Computed values

Within r2SCAN+U, NiCr₃(SO₄)₆ in R3, no. 146 (for T = 300 K) is found to have a frequency below which heat is carried in 100 nm grains (50%) of 59 cm-1 and a frequency below which heat is carried in 100 nm grains (90%) of 192 cm-1.

Within r2SCAN+SOC, Hf₂ZrCo₂Si₃ in Cmcm, no. 63 is found to have an orbital moments (spins along a, Zr) of 0.014 μB.

GaSe/Bi₂Te₃ bilayer was studied in HSE06 with a spin-orbit shift, where its theoretical lower sheet's gap equals 0.439 eV and its theoretical upper sheet's gap equals 2.983 eV.

Within r²SCAN, the 193Ir Mössbauer spectrum of La3Ir2Al4 in C2/m is found to have a quadrupole splitting (Ir) of 1.86 mm/s, a field gradient Vzz (Ir) of 11.1 ×10²¹ V/m² and a field gradient's asymmetry (Ir) of 0.72.

Mn substituting for Sn (Mn_Sn) in AlSnSbO₆ in P3̄1c, no. 163 (optimal growth conditions for forming the defect) was studied in r2SCAN with HSE06 band edges (remark: further charges may be stable), where its formation energy with Fermi level at valence band top (charge +1) equals 0.63 eV and its formation energy with Fermi level at valence band top (charge 0) equals 1.52 eV.

Ga₄SnSb₂Se in I4̄2m, no. 121 was studied in r2SCAN+rVV10 and r2SCAN, where its hole polaron mass equals 0.19 m_e.

Within r²SCAN, the 197Au Mössbauer spectrum of β-AuSe in C2/m is found to have a quadrupole splitting (Au) of -3.73 mm/s, a field gradient Vzz (Au) of -33.8 ×10²¹ V/m² and a field gradient's asymmetry (Au) of 0.49.

Within HSE, an interstitial C atom (Cᵢ) in O₆₀Sr₂₀Ti₂₀ glass (site-averaged) (remark: this method missed its lab check; a learned potential made the glass) is found to have a vertical level above valence band (charge -4 to -3) of 2.56 eV and a vertical level below conduction band (charge -4 to -3) of 2.22 eV.

Within r²SCAN, La2Ir3Ge in R-3m is found to have a field gradient Vzz (Ir) of 18.9 ×10²¹ V/m² and a field gradient's asymmetry (Ir) of 0.71.

Y₆IO₁₂ in R3̄, no. 148 was studied in r²SCAN, where its nearest neighbours (I–O) equals 2.01 Å and its nearest neighbours (Y–O) equals 2.20 Å.

V₅CrAl₂ in I4/mmm, no. 139 was studied in r²SCAN, where its Curie Weiss temperature equals 221 K.

InHfS₂ in R3̄m, no. 166 was studied in r²SCAN, where its daylight through a 10 nm film equals 65 %.

Within r2SCAN with HSE06 band edges, vanadium substituting for Zn in Sr₂ZnO₃ in Pnma, no. 62 is found to have a transition level below conduction band (+1/0) of 0.21 eV.

FeNbO₄ in C2/m, no. 12 was studied in r²SCAN, where its mean field temperature equals 433 K, its Curie Weiss temperature equals -489 K, its magnon bandwidth equals 47 meV and its fastest magnon speed equals 27 km/s. Measurements on FeNbO4 (monoclinic, P2/c) find a Curie-Weiss temperature of -122 K (fit above 60 K, minor α-Fe2O3 impurity, Curie-Weiss fit).

Within HSE06+SOC, electrons as charge carriers in Cu₃VTeS₃ in R3m, no. 160 is found to have a highest power factor over relaxation time (300 K) of 20 ×10¹⁰ W/(m K² s), a highest power factor over relaxation time (600 K) of 30 ×10¹⁰ W/(m K² s) and a highest power factor over relaxation time (900 K) of 34 ×10¹⁰ W/(m K² s).

Ti₂Fe₂Ir₂InGa in P4̄m2, no. 115 was studied in r2SCAN+SOC, where its magnetic anisotropy energy equals -1.0 meV per magnetic atom.